DFT results

According to r²SCAN+rVV10, the reaction Hf* + Cl* + Hhfac(g) → Hf(hfac)* + HCl(g) at a top Hf atom (originally bonded to 4 O and 3 Cl) on m-HfO2(-111) chlorinated to 9.2 Cl per nm² (simulation cell with a 1.31 nm² cross-section parallel to the surface) (remark: not checked against measurements; includes the strain of a crowded layer; may include a rearrangement of the surface) has a reaction energy of ligand uptake of -0.83 eV. At the HSE06-D3(BJ)//r²SCAN+rVV10 level, the reaction Al(CH3)2* + F* + CH4(g) → Al(CH3)3* + HF(g) at a top Al atom (originally bonded to 5 F) on α-AlF3(11-20) surface (simulation cell with a 1.39 nm² cross-section parallel to the surface) (remark: not checked against measurements; a state may be metastable; includes a rearrangement of the surface) shows a reaction energy of ligand uptake of 2.47 eV. According to rev-vdW-DF2//r²SCAN+rVV10, the reaction Zr(C2H5)* + F* + C2H6(g) → Zr(C2H5)2* + HF(g) at the added Zr atom (originally bonded to 6 F) on β-ZrF4(100) with one added ZrF4 unit (1.54 nm² cell) (remark: not checked against measurements) has a reaction energy of ligand uptake of 2.28 eV. According to r²SCAN+rVV10, the reaction La(hfac)* + F* + Hhfac(g) → La(hfac)2* + HF(g) at a top La atom (originally bonded to 9 F) on LaF3(0001) surface (simulation cell with a 1.33 nm² cross-section parallel to the surface) (remark: not checked against measurements; a state may be metastable) has a reaction energy of ligand uptake of -0.32 eV. At the ωB97M-V//r²SCAN+rVV10 level, the reaction Al(SCH3)* + CH3SH(g) → Al(SCH3)2* + H* (on O) at a top Al atom (originally bonded to 3 O) on bare alpha-Al2O3(0001) (simulation cell with a 1.37 nm² cross-section parallel to the surface) (remark: not checked against measurements) shows a reaction energy of ligand uptake of -2.03 eV. At the ωB97M-V//r²SCAN+rVV10 level, the reaction Zr(OCH3)3* + F* + CH3OH(g) → Zr(OCH3)4* + HF(g) at a top Zr atom (originally bonded to already come out onto the surface, 6.4 Å from its site, and has 6 F) on fluorinated m-ZrO2(-111) with 18.0 F/nm² (1.33 nm² supercell with the surface rebuilt) (remark: not checked against measurements; includes a rearrangement of the surface; the surface has many rebuilt forms, and lower ones may exist; the surface is metastable, as it has a lower form) shows a reaction energy of ligand uptake of 0.24 eV. At the RPBE//r²SCAN+rVV10 level, the reaction Zr* + F* + Zn(C2H5)2(g) → Zr(C2H5)* + ZnF(C2H5)(g) at the added Zr atom (originally bonded to 6 F) on β-ZrF4(100) with one added ZrF4 unit (1.54 nm² cell) (remark: not checked against measurements) shows a reaction energy of ligand uptake of 1.04 eV. At the HSE06-D3(BJ)//r²SCAN+rVV10 level, the reaction In(acac)* + F* + Hacac(g) → In(acac)2* + HF(g) at a top In atom (originally bonded to 3 O and 3 F) on fluorinated (111) facet of bixbyite In2O3 carrying 3.4 F per square nanometre (simulation cell with a 1.78 nm² cross-section parallel to the surface) (remark: not checked against measurements; a state may be metastable) shows a reaction energy of ligand uptake of 0.09 eV. According to HSE06-D3(BJ)//r²SCAN+rVV10, the reaction Ga(CH3COO)2* + F* + CH3COOH(g) → Ga(CH3COO)3* + HF(g) at a top Ga atom (originally bonded to 3 F and 2 O) on fluorinated (010)-oriented beta-phase Ga2O3, fluorine areal density 11.6×10¹⁴ cm⁻² (simulation cell with a 1.37 nm² cross-section parallel to the surface) (remark: not checked against measurements; a state may be metastable; the surface is metastable, as it has a lower form) has a reaction energy of ligand uptake of 0.27 eV. At the RPBE//r²SCAN+rVV10 level, the reaction Ti(CH3COO)3* + CH3COOH(g) → Ti(CH3COO)4* + H* (on O) at a top Ti atom (originally bonded to 5 O) on pristine rutile TiO2(110) (simulation cell with a 1.15 nm² cross-section parallel to the surface) (remark: not checked against measurements; a state may be metastable; crowded by its periodic images; sensitive to the slab's thickness) shows a reaction energy of ligand uptake of 0.33 eV. According to HSE06-D3(BJ)//r²SCAN+rVV10, the reaction Y* + pyridine(g) → Y(py)* (py = pyridine) at a top Y atom (originally bonded to 8 F) on YF3(010) surface (simulation cell with a 1.66 nm² cross-section parallel to the surface) (remark: not checked against measurements) has a reaction energy of ligand uptake of -1.12 eV. At the HSE06-D3(BJ)//r²SCAN+rVV10 level, the reaction ZnCl2* + pyridine(g) → ZnCl2(py)* (py = pyridine) at a top Zn atom (originally bonded to 3 O) on bare (10-10) surface of wurtzite ZnO (simulation cell with a 1.34 nm² cross-section parallel to the surface) (remark: not checked against measurements; a state may be metastable) shows a reaction energy of ligand uptake of -1.32 eV. At the RPBE//r²SCAN+rVV10 level, the reaction Zn* + pyridine(g) → Zn(py)* (py = pyridine) at a top Zn atom (originally bonded to 5 F) on ZnF2(110) surface (simulation cell with a 1.65 nm² cross-section parallel to the surface) (remark: not checked against measurements) shows a reaction energy of ligand uptake of -0.73 eV. According to ωB97M-V//r²SCAN+rVV10, the reaction Pb* + F* + Al(CH3)3(g) → Pb(CH3)* + AlF(CH3)2(g) at a top Pb atom (originally bonded to 7 F) on β-PbF2(111) surface (simulation cell with a 1.35 nm² cross-section parallel to the surface) (remark: not checked against measurements) has a reaction energy of ligand uptake of 0.17 eV. At the ωB97M-V//r²SCAN+rVV10 level, the reaction Si* + F* + Ga(NMe2)3(g) → Si(NMe2)* + GaF(NMe2)2(g) at a top Si atom (originally bonded to 3 N and 1 F) on β-Si3N4(0001) at a coverage of 6.0 F nm⁻² plus 6.0 NH nm⁻² (simulation cell with a 1.50 nm² cross-section parallel to the surface) (remark: not checked against measurements) shows a reaction energy of ligand uptake of 0.16 eV. At the HSE06-D3(BJ)//r²SCAN+rVV10 level, the reaction Hf* + F* + Zn(C2H5)2(g) → Hf(C2H5)* + ZnF(C2H5)(g) at a top Hf atom (originally bonded to 6 F) on amorphous form of HfF4 (simulation cell with a 1.39 nm² cross-section parallel to the surface) (remark: not checked against measurements; one site of one small amorphous model) shows a reaction energy of ligand uptake of 0.96 eV. At the HSE06-D3(BJ)//r²SCAN+rVV10 level, the reaction Sn* + F* + SiCl4(g) → SnCl* + SiFCl3(g) at a top Sn atom (originally bonded to 6 F) on SnF4(001) (1.65 nm² cell) (remark: not checked against measurements) shows a reaction energy of ligand uptake of -0.86 eV. According to rev-vdW-DF2//r²SCAN+rVV10, the reaction SnH* + F* + SiH4(g) → SnH2* + SiH3F(g) at a top Sn atom (originally bonded to 5 O and 1 F) on rutile-structured SnO2(110) after surface fluorination to 9.3 F/nm² (simulation cell with a 1.29 nm² cross-section parallel to the surface) (remark: not checked against measurements; a state may be metastable; sensitive to the slab's thickness) has a reaction energy of ligand uptake of 1.15 eV. According to HSE06-D3(BJ)//r²SCAN+rVV10, the reaction Ga(hfac)2* + F* + Hhfac(g) → Ga(hfac)3* + HF(g) at a top Ga atom (originally bonded to 5 F) on GaF3(01-12) at its fivefold site (2.01 nm² cell) (remark: not checked against measurements; a state may be metastable; crowded by its periodic images) has a reaction energy of ligand uptake of 0.86 eV.